| Compound | Space group | System | Functional | Distance from P to its nearest atom (in the bulk, charge +1) [Å] | Löwdin charge of P (in the bulk, charge +1) [e] |
|---|---|---|---|---|---|
| cubic CSi | F-43m | P_C at the Si core of the 90° Shockley partial dislocation, Burgers vector 1/6⟨112⟩, line along ⟨110⟩, glide plane (111), core structure: glide set, with the double-period reconstruction, one defect per 12.3 Å of line | DFT (r2SCAN) | 2.15 | -0.09 |